Computed values

Calculations on the transfer of one hydrogen atom from HCOOH* to the surface, leaving COOH*, on Ru(0001) initially covered with 1.3 Cp rings/nm² (in-plane cell area 1.59 nm²) with harmonic transition-state theory on r²SCAN+rVV10//rev-vdW-DF2 (remark: the same calculation in rev-vdW-DF2 missed its lab check on clean surfaces' barriers; any barrier to entering the layer is left out) yield a log10(reaction probability per collision from the gas) at 300 °C, site blocking by the layer ignored of 0.0.